DFT results

NbTiSi4 (110) surface (No. 22), 4.2 Å thin film / PBE / average DOS within approximately ±0.2 eV of the Fermi level: 0.756 states/eV per atom
Bi2Se3 (Pnma), (100) surface, 11.7 Å film / PBE / IP: 5.53 eV
Sn2Ga2Ni3 (001) surface (No. 12), 9.8 Å thin film / PBE / average DOS within approximately ±0.2 eV of the Fermi level: 0.350 states/eV per atom
ordered Na0.75Li0.25H2OCl (No. 12) / SevenNet-0 (machine-learned potential) / modulus of rigidity (Hill average): 10.45 GPa / Hill-averaged Young's modulus: 26.68 GPa / highest zone-center phonon frequency of the computed cell: 3399 cm-1 / energy of mixing ΔE_mix (reference states: LiH2OCl and NaH2OCl, both in space group Cmcm): 2.373 meV atom⁻¹ / VRH Poisson's ratio: 0.277 / longitudinal sound velocity v_l (polycrystalline): 4.392 km/s
MgGe2O5 (No. 63) / PBE (remark: doubtful) / hole effective mass (harmonic mean over directions): 2.266 mₑ
ZnMg2O3 (No. 164), neutral Mg-on-Zn antisite, 24-atom host supercell, chemical potentials taken from the elemental phases / MACE-MPA-0 (machine-learned potential) / formation energy E_f: -2.84 eV
Zn2MgS2Se (11-20) surface (No. 156), 3.9 Å thin film / PBE0@PBE / CBM depth below vacuum: 2.65 eV
NiNbSi (No. 216) / PBE / enthalpy of formation: -0.38 eV per atom
Cu3Ti-type SnCu3 (100) surface, 4.3 Å thin film / r2SCAN / average DOS within approximately ±0.2 eV of the Fermi level: 0.469 states/eV per atom
CoNi2Si6 (Immm), (100) surface, 7.6 Å film / PBEsol / avg. NN distance r_NN: 2.307 angstrom / z_max − z_min of the slab's atomic positions: 5.780 angstrom / minimum interatomic distance: 2.263 angstrom
C49 zirconium disilicide (001) surface, 5.5 Å thin film / r2SCAN / workfunction: 4.28 eV; vs experimental value: ZrSi2 (Cmcm): work function 3.95 eV
Ir2NbVO8 (Pmmm), Cl substituting for O (next to 1 Ir and 2 Nb), 1 in 16 / PBEsol / average DOS within approximately ±0.4 eV of the Fermi level: 0.442 states/eV per atom / spin polarization around the Fermi energy: 26.78 % / total magnetization of the cell: 1.239 μ_B / maximum local spin moment: 0.658 μ_B
Ga3AsSb2 (No. 119), neutral As vacancy, 30-atom host supercell, chemical potentials taken from the elemental phases / PBEsol+D3 (remark: doubtful: it includes the strain energy of another functional's geometry) / formation energy E_f: 3.14 eV
PdPtTe4 (010) surface (No. 12), 8.1 Å thin film / LDA / computed band gap: 0.00 eV
orthorhombic palladium monosilicide (100) surface, 8.3 Å thin film / rev-vdW-DF2 / average DOS within approximately ±0.2 eV of the Fermi level: 0.387 states/eV per atom
VNbCO (No. 160) / PBEsol / lowest zone-centre optic mode frequency (negative when imaginary): 210.7 cm-1